According to PET-OMat-S (machine-learned potential), a CoCu<sub>3</sub>Al<sub>2</sub>(11-20) slab in R-3m (slab thickness = 5.8 Å) has a surface energy of 1.13 J/m².

Experimentally, the (110) surface of GaSb (F-43m) has an electron affinity of 4.06 eV (single crystal, (110) face, photoelectric threshold minus gap). According to HSE, a zinc-blende gallium antimonide(110) slab (slab thickness = 13.0 Å) has an electron affinity of 3.77 eV.

According to GGA-PBE, ScTaPd<sub>2</sub>Sn<sub>2</sub> in R3m has a bulk modulus of 119 GPa.

Experiment gives HgTe (F-43m) an electron affinity of 5.5 eV. According to GGA-PBE, the (110) surface of HgTe in F-43m (4.6 Å film) has an electron affinity of 3.49 eV.

At the PET-OMat-S (machine-learned potential) level, Co<sub>3</sub>Ru in Pm-3m shows a bulk modulus of 112 GPa.

According to GGA-PBEsol, the (11-20) surface of Cd2MgS3 in P3m1 (6.1 Å film) has an electron affinity of 3.85 eV.

At the DFT-LDA level, a neutral Se-on-W antisite defect in ordered W<sub>0.5</sub>Mo<sub>0.5</sub>Se<sub>2</sub> in P-6m2 (24-atom host supercell, chemical potentials taken from the elemental phases) (remark: doubtful: it includes the strain energy of another functional's geometry) shows a defect formation energy of 4.60 eV.

According to GGA-PBE, a rock-salt lutetium bismuthide(001) slab (slab thickness = 9.3 Å) has a mean distance to the nearest neighbour of 3.053 Å, a distance between the film's outermost nuclei of 6.509 Å and a shortest distance between two atoms of 2.984 Å.

According to r2SCAN+rVV10, the (010) surface of wolframite-type ScTaO4 in P2/c (11.4 Å film) has a computed smallest direct gap of 4.506 eV.

According to GGA-PBEsol, Li<sub>4</sub>SO in P4/mmm has a volume of 11.4 Å³ per atom.

According to GGA-PBEsol, VTiSi4 in C2/m has a volume of 13.3 Å³ per atom.

According to GGA-PBE, B33 NiTi in Cmcm has a density of states within about 0.2 eV of the Fermi level of 0.745 states/eV per atom and a mean Fermi velocity of 1.966 10⁵ m/s.

Experimentally, bulk CdTe (zinc blende, F-43m) has a band gap of 1.5 eV. At the GGA-PBE level, the (110) surface of zinc-blende CdTe in F-43m (7.0 Å film) shows a computed smallest direct gap of 1.632 eV.

According to PET-MAD-S 1.6 (machine-learned potential), In<sub>4</sub>GaP<sub>2</sub>As<sub>3</sub> in Imm2 has an energy of formation of -0.38 eV per atom.

In the lab, MoTe2 (P63/mmc) shows an ionisation energy of 4.9 eV ((0001) face, photoemission). At the HSE06@PBE level, an ultrathin sheet of 3R-molybdenum ditelluride (thickness 1 layer) shows an ionization potential of 4.99 eV.

At the SevenNet-l3i5 (machine-learned potential) level, a HfZrTiN<sub>3</sub>(010) slab in Imm2 (slab thickness = 4.4 Å) shows a surface energy of 1.27 J/m².